Simulation summary

An O atom (bonded to 1 In and 3 Zn; 3.18 Å from the defect) at an O vacancy (charge +2; the missing O was bonded to 1 In and 3 Zn; nearest metals Zn at 2.5 Å, In at 2.8 Å, Zn at 2.9 Å, Zn at 3.0 Å and Zn at 3.1 Å) in amorphous In-Zn oxide (In:Zn = 1:2) was studied in r2SCAN (remark: not checked against measurements; a learned potential made the glass; without the cell's charged background, about 0.2 eV higher per unit of positive charge; with the core hole its sign may differ), where its initial-state ΔBE(O 1s) vs. the O mean in the defect-free film equals 0.01 eV and its initial-state contribution to the O 1s binding energy shift, referenced to the same atom with no defect present equals 0.21 eV.
gaseous W(CO)4(PF3) (name: tetracarbonyl(trifluorophosphine)tungsten) was studied in G0W0@ωB97X-D3(BJ)//ωB97X-D3(BJ) (remark: not checked against measurements), where its IE of occupied level 19, numbered from the top with degenerate levels merged equals 22.5 eV, its IE of occupied level 20, numbered from the top with degenerate levels merged equals 33.7 eV, its IE of occupied level 21, numbered from the top with degenerate levels merged equals 34.8 eV, its IE of occupied level 22, numbered from the top with degenerate levels merged equals 38.3 eV and its IE of occupied level 23, numbered from the top with degenerate levels merged equals 39.8 eV.
Within r2SCAN+rVV10, the etch step (*N)2(*NH)SiF + HF(g) + NH3(g) → (*N)(*NH)SiF2 + *NH + NH3(g) (HF breaking the Si-N back bond (to *N), with NH3 as the proton's relay) on amorphous Si3N4 with 4.3 F and 4.3 NH per nm² (at the Si that starts bonded to F at 1.59, N at 1.69, N at 1.80 and N at 1.84 Å, whose 1.84 Å bond breaks, 1.16 nm² cell) (remark: one patch of a glass that a learned potential made; one site of one small amorphous model; the surface is metastable, as it has a lower form) is found to have an E_HOMO − E_vac of the slab before reaction of -6.24 eV and an E_LUMO − E_vac of the slab before reaction of -2.20 eV.
Within HSE06, an O vacancy in the interfacial region of orthorhombic HfO2(100) on amorphous SiO2 (orthorhombic HfO2, 5.8 Å from interface 1, Hf CN = 3) (remark: one site in one model; this method missed its lab check) is found to have an ε(+2/+1) above the valence band of orthorhombic-phase HfO2 of 3.67 eV, a (+2/+1) transition level below the conduction band minimum of orthorhombic HfO2 of 2.36 eV, a trap energy ET − EV for the +2/+1 transition, with respect to the a-SiO2 valence band of 4.25 eV, a trap depth below the conduction band of amorphous SiO2, +2/+1 transition of 3.22 eV, an ε(+1/0) above the valence band of orthorhombic-phase HfO2 of 4.10 eV and a (+1/0) transition level below the conduction band minimum of orthorhombic HfO2 of 1.93 eV.
Vacancy-mediated migration of Ru in rhodium aluminide [Pm-3m, no. 221] (substitutional on the Rh site, paired with V_Rh) was studied in RPBE on r2SCAN geometries (remark: not checked against measurements; activation energies built on it missed their lab check), where its migration barrier in all three dimensions equals 3.68 eV and its peak energy of the highest impurity–vacancy exchange step, measured from the most strongly bound impurity–vacancy pair equals 3.68 eV.
Within RPBE at r2SCAN's lattice, Ge on Zr's site next to interstitial O in monoclinic ZrO2 [P21/c] (charge 0, at a 4-fold site of O, C1 symmetry) (remark: the structure may be metastable in r2SCAN) is found to have an oxygen–oxygen bond distance in the defect centre of 1.444 Å.
Within HSE06-D3(BJ)//r2SCAN+rVV10, the reaction O-SiH2(NHtBu)* + iPrOH → O-SiH2(OiPr)* + tBuNH2 (co-reactant's ligand exchange; following O-H* + SiH2(NHtBu)2 → O-SiH2(NHtBu)* + tBuNH2; the grafted Si is bonded to one O of the surface) on hydroxylated α-cristobalite SiO2(101) (single silanols, 4.9 OH/nm²) (lateral cell size 1.63 nm²) (remark: not checked against measurements) is found to have a reactant adsorption energy (negative if bound) of -0.89 eV, a ΔE from infinitely separated reactants to infinitely separated products of -0.11 eV and an energy of the separated products relative to the separated reactants for the best site identified of -0.28 eV.
the tetragonal polymorph of ZrO2 (P42/nmc) with 6.25% of its cation sites taken by Sc and 3.12% by W (fully relaxed Zr29Sc2WO64 supercell, one special quasi-random structure) was studied in r2SCAN (remark: the same calculation in r2SCAN+rVV10 missed its lab check; the cell is held, and may deform if free), where its εr^S (static, mean) equals 54.8, its minimum principal static dielectric constant (clamped, constant strain) equals 19.3, its ε2^S (static, ε1^S ≤ ε2^S ≤ ε3^S, principal values) equals 66.3 and its largest principal static relative permittivity ε^S equals 78.9.